First-principles data

amorphous Si₄₈B₂₇N₂₅ (at.%, 2.576 g/cc) by r²SCAN+rVV10 (remark: a learned potential made the glass; this method failed its lab check; its conductivities tend to be low) -> Allen–Feldman (AF) thermal conductivity at T = 300 K 0.915 W m-1 K-1, heat diffusivity at 300 K 0.454 mm²/s
amorphous Si₀.₆₇Al₀.₃₃O₀.₉₅₆N₀.₅₈₆ by r²SCAN+rVV10 (remark: a learned potential made the glass; this method failed its lab check; its conductivities tend to be low) -> Allen–Feldman (AF) thermal conductivity at T = 300 K 1.20 W m-1 K-1, heat diffusivity at 300 K 0.582 mm²/s
amorphous Ge₂₁Si₁₈S₆₁ (at.%) by r²SCAN+rVV10 (remark: a learned potential made the glass; this method failed its lab check; its conductivities tend to be low) -> Allen–Feldman (AF) thermal conductivity at T = 300 K 0.220 W m-1 K-1, heat diffusivity at 300 K 0.162 mm²/s
amorphous (ZnO)₀.₅₅₈(In₂O₃)₀.₂₁₂(SnO₂)₀.₂₃ by r²SCAN+rVV10 (remark: a learned potential made the glass; this method failed its lab check; its conductivities tend to be low) -> Allen–Feldman (AF) thermal conductivity at T = 300 K 0.786 W m-1 K-1, heat diffusivity at 300 K 0.301 mm²/s
amorphous HfO₀.₈₇₈N₀.₇₄₈ by r²SCAN+rVV10 (remark: a learned potential made the glass; this method failed its lab check; its conductivities tend to be low) -> Allen–Feldman (AF) thermal conductivity at T = 300 K 0.773 W m-1 K-1, heat diffusivity at 300 K 0.324 mm²/s
amorphous In₉Ge₃₈Se₅₃ (at.%) by r²SCAN+rVV10 (remark: a learned potential made the glass; this method failed its lab check; its conductivities tend to be low) -> Allen–Feldman (AF) thermal conductivity at T = 300 K 0.205 W m-1 K-1, heat diffusivity at 300 K 0.138 mm²/s
amorphous Si71Mg29 oxynitride with 66% N by r²SCAN+rVV10 (remark: a learned potential made the glass; this method failed its lab check; its conductivities tend to be low) -> Allen–Feldman (AF) thermal conductivity at T = 300 K 1.28 W m-1 K-1, heat diffusivity at 300 K 0.580 mm²/s
amorphous Hf70Ta16Si14 oxide by r²SCAN+rVV10 (remark: a learned potential made the glass; this method failed its lab check; its conductivities tend to be low) -> Allen–Feldman (AF) thermal conductivity at T = 300 K 0.754 W m-1 K-1, heat diffusivity at 300 K 0.312 mm²/s
amorphous Ge₃₂Si₃₃Te₃₅ (at.%) by r²SCAN+rVV10 (remark: a learned potential made the glass; this method failed its lab check; its conductivities tend to be low) -> Allen–Feldman (AF) thermal conductivity at T = 300 K 0.177 W m-1 K-1, heat diffusivity at 300 K 0.130 mm²/s
amorphous Ga₂₄Se₇₆ (at.%) by r²SCAN+rVV10 (remark: a learned potential made the glass; this method failed its lab check; its conductivities tend to be low) -> Allen–Feldman (AF) thermal conductivity at T = 300 K 0.155 W m-1 K-1, heat diffusivity at 300 K 0.112 mm²/s
amorphous (Ta₂O₅)₀.₄₂₉(ZrO₂)₀.₅₇₁ by r²SCAN+rVV10 (remark: a learned potential made the glass; this method failed its lab check; its conductivities tend to be low) -> Allen–Feldman (AF) thermal conductivity at T = 300 K 0.787 W m-1 K-1, heat diffusivity at 300 K 0.343 mm²/s
amorphous Ga13Te69Se18 by r²SCAN+rVV10 (remark: a learned potential made the glass; this method failed its lab check; its conductivities tend to be low) -> Allen–Feldman (AF) thermal conductivity at T = 300 K 0.139 W m-1 K-1, heat diffusivity at 300 K 0.117 mm²/s
amorphous Si54La40Ti6 oxide by r²SCAN+rVV10 (remark: a learned potential made the glass; this method failed its lab check; its conductivities tend to be low) -> Allen–Feldman (AF) thermal conductivity at T = 300 K 0.638 W m-1 K-1, heat diffusivity at 300 K 0.312 mm²/s
amorphous Si₀.₉₂La₀.₀₈O₀.₅₁₈N₀.₉₆₂ by r²SCAN+rVV10 (remark: a learned potential made the glass; this method failed its lab check; its conductivities tend to be low) -> Allen–Feldman (AF) thermal conductivity at T = 300 K 1.09 W m-1 K-1, heat diffusivity at 300 K 0.548 mm²/s
amorphous Ge25Sb9Se61Te5 by r²SCAN+rVV10 (remark: a learned potential made the glass; this method failed its lab check; its conductivities tend to be low) -> Allen–Feldman (AF) thermal conductivity at T = 300 K 0.144 W m-1 K-1, heat diffusivity at 300 K 0.113 mm²/s
amorphous Si₀.₆₂Al₀.₃₈O₀.₇₂₄N₀.₇₂₄ by r²SCAN+rVV10 (remark: a learned potential made the glass; this method failed its lab check; its conductivities tend to be low) -> Allen–Feldman (AF) thermal conductivity at T = 300 K 1.29 W m-1 K-1, heat diffusivity at 300 K 0.603 mm²/s
amorphous Ga₁₇Ge₂₈Se₅₅ (at.%) by r²SCAN+rVV10 (remark: a learned potential made the glass; this method failed its lab check; its conductivities tend to be low) -> Allen–Feldman (AF) thermal conductivity at T = 300 K 0.216 W m-1 K-1, heat diffusivity at 300 K 0.145 mm²/s
amorphous Si83P17 oxide by r²SCAN+rVV10 (remark: a learned potential made the glass; this method failed its lab check; its conductivities tend to be low) -> Allen–Feldman (AF) thermal conductivity at T = 300 K 0.857 W m-1 K-1, heat diffusivity at 300 K 0.504 mm²/s
amorphous (SiO₂)₀.₇₉₈(Al₂O₃)₀.₀₉₃(GeO₂)₀.₁₀₉ by r²SCAN+rVV10 (remark: a learned potential made the glass; the cells have voids; this method failed its lab check; its conductivities tend to be low) -> Allen–Feldman (AF) thermal conductivity at T = 300 K 0.862 W m-1 K-1, heat diffusivity at 300 K 0.502 mm²/s
amorphous Si₂₄As₃₀Te₂₆Se₂₀ (at.%) by r²SCAN+rVV10 (remark: a learned potential made the glass; this method failed its lab check; its conductivities tend to be low) -> Allen–Feldman (AF) thermal conductivity at T = 300 K 0.130 W m-1 K-1, heat diffusivity at 300 K 0.105 mm²/s
amorphous Sb₄₇Te₂₄Se₂₉ (at.%) by r²SCAN+rVV10 (remark: a learned potential made the glass; this method failed its lab check; its conductivities tend to be low) -> Allen–Feldman (AF) thermal conductivity at T = 300 K 0.164 W m-1 K-1, heat diffusivity at 300 K 0.133 mm²/s
amorphous Ge₁₃As₄₂Se₄₅ (at.%) by r²SCAN+rVV10 (remark: a learned potential made the glass; this method failed its lab check; its conductivities tend to be low) -> Allen–Feldman (AF) thermal conductivity at T = 300 K 0.153 W m-1 K-1, heat diffusivity at 300 K 0.111 mm²/s
amorphous Ge₁₅Te₂₉Se₁₆S₄₀ (at.%) by r²SCAN+rVV10 (remark: a learned potential made the glass; this method failed its lab check; its conductivities tend to be low) -> Allen–Feldman (AF) thermal conductivity at T = 300 K 0.139 W m-1 K-1, heat diffusivity at 300 K 0.110 mm²/s
amorphous (Al₂O₃)₀.₄₀₄(La₂O₃)₀.₂₁₁(B₂O₃)₀.₁₄(SiO₂)₀.₂₄₆ by r²SCAN+rVV10 (remark: a learned potential made the glass; this method failed its lab check; its conductivities tend to be low) -> Allen–Feldman (AF) thermal conductivity at T = 300 K 0.802 W m-1 K-1, heat diffusivity at 300 K 0.378 mm²/s
amorphous B₃₈C₃₁N₂₀H₁₁ (3.148 g/cc) by r²SCAN+rVV10 (remark: a learned potential made the glass; the glass is under strong stress; this method failed its lab check; its conductivities tend to be low) -> Allen–Feldman (AF) thermal conductivity at T = 300 K 2.14 W m-1 K-1, heat diffusivity at 300 K 0.889 mm²/s
amorphous Sn52Ga28In20 oxide by r²SCAN+rVV10 (remark: a learned potential made the glass; this method failed its lab check; its conductivities tend to be low) -> Allen–Feldman (AF) thermal conductivity at T = 300 K 0.841 W m-1 K-1, heat diffusivity at 300 K 0.335 mm²/s
amorphous Al₀.₆₅Si₀.₃₅O₀.₈₉₁N₀.₅₂₃ by r²SCAN+rVV10 (remark: a learned potential made the glass; this method failed its lab check; its conductivities tend to be low) -> Allen–Feldman (AF) thermal conductivity at T = 300 K 1.36 W m-1 K-1, heat diffusivity at 300 K 0.601 mm²/s
amorphous Si₀.₉₃Ba₀.₀₇O₀.₃₂₁N₁.₀₇₃ by r²SCAN+rVV10 (remark: a learned potential made the glass; this method failed its lab check; its conductivities tend to be low) -> Allen–Feldman (AF) thermal conductivity at T = 300 K 1.12 W m-1 K-1, heat diffusivity at 300 K 0.576 mm²/s
amorphous Hf₀.₅₈Al₀.₄₂O₁.₆₀₈N₀.₁₂₁ by r²SCAN+rVV10 (remark: a learned potential made the glass; this method failed its lab check; its conductivities tend to be low) -> Allen–Feldman (AF) thermal conductivity at T = 300 K 0.848 W m-1 K-1, heat diffusivity at 300 K 0.335 mm²/s
amorphous Si₄₈B₂₉H₂₃ (2.258 g/cc) by r²SCAN+rVV10 (remark: a learned potential made the glass; this method failed its lab check; its conductivities tend to be low) -> Allen–Feldman (AF) thermal conductivity at T = 300 K 0.601 W m-1 K-1, heat diffusivity at 300 K 0.306 mm²/s
amorphous Sb25Ge13Se37Te25 by r²SCAN+rVV10 (remark: a learned potential made the glass; this method failed its lab check; its conductivities tend to be low) -> Allen–Feldman (AF) thermal conductivity at T = 300 K 0.144 W m-1 K-1, heat diffusivity at 300 K 0.117 mm²/s
amorphous Ge₃₅Sb₂₄Te₂₉S₁₂ (at.%) by r²SCAN+rVV10 (remark: a learned potential made the glass; this method failed its lab check; its conductivities tend to be low) -> Allen–Feldman (AF) thermal conductivity at T = 300 K 0.156 W m-1 K-1, heat diffusivity at 300 K 0.117 mm²/s